Compound & System & Method & Remark & Result \\
\hline
interstitial H near the interface of ZrO$_2$/SiO$_2$ on Si(001) & 1.7 Å into the amorphous SiO2 from interface 1, the upper (001) face of Si against SiO2, bonded to 1 O at charge +1, bonded to 1 Si at charge -1 & HSE & one site in one model; its depth differs with its charge & net spin moment of the cell at charge -1 0.00 μ_B; d$_{min}$ of the H atom (bond to Si, q = -1) 1.446 Å; IAO charge of the H atom, charge state -1 -0.16 e \\
trivalent silicon defect bonded to three Si atoms near the interface of La-doped HfO$_2$/SiO$_2$ on Si(001) & 0.7 Å into the Si from interface 1, the upper (001) face of Si against SiO2 & HSE & one site in one model & net spin moment of the cell at charge +1 0.00 μ_B; nearest-neighbor distance of the Si atom, to Si, charge state +1 2.283 Å; IAO charge of the Si atom, charge state +1 0.24 e \\
an N vacancy near the interface of Si4O5N2 on Si(001) & 0.6 Å into the Si from interface 1, at a site bonded to 3 Si & HSE & one site in one model & net spin moment of the cell at charge +1 0.00 μ_B; smallest Si-Si interatomic distance across the vacant site (charge state +1) 2.37 Å \\
an As dangling bond (backed by one Al, one Ga and one In) with added F near the interface of Al2O3 on As-terminated In0.5Ga0.5As(001) & 1.1 Å into the In0.5Ga0.5As from interface 1, the upper As-terminated (001) face of In0.5Ga0.5As against Al2O3 & HSE & one site in one model; the passivant doesn't stay bonded at the defect; the defect moves or rebonds away from this site & net spin moment of the cell at charge -1 1 μ_B; d$_{min}$ of the F atom (bond to Al, q = -1) 1.708 Å; IAO charge of the F atom, charge state -1 -0.59 e; maximum on-site spin moment from Hirshfeld partitioning, on As, charge state -1 0.37 μ_B \\
an O vacancy with added H and F near the interface of amorphous SiO2 on amorphous InGaZnO4 (model 2) & 0.4 Å into the amorphous SiO2 from interface 1 & HSE & one site in one model; its depth differs with its charge & net spin moment of the cell at charge +2 0.00 μ_B \\
O vacancy near the interface of SiO$_2$ on Si$_{0.75}$Ge$_{0.25}$(110) at the in-plane lattice constant of Si & 0.6 Å into the amorphous SiO2 from interface 2, at a site bonded to 2 Si & HSE & one site in one model & net spin moment of the cell at charge 0 0.00 μ_B; smallest Si-Si interatomic distance across the vacant site (charge state 0) 2.42 Å \\
one S atom on free-standing pristine hexagonal bilayer SiO2 & where it lands & r2SCAN+rVV10 & - & net magnetic moment 2 μ_B \\
near-interfacial H_i defect in an a-HfO$_2$/a-InGaZnO$_4$ stack & 5.2 Å into the amorphous HfO2 from interface 1, bonded to 1 O at charge +1, bonded to 2 Hf at charge -1 & HSE & one site in one model & net spin moment of the cell at charge -1 0.00 μ_B; d$_{min}$ of the H atom (bond to Hf, q = -1) 1.951 Å; IAO charge of the H atom, charge state -1 -0.28 e \\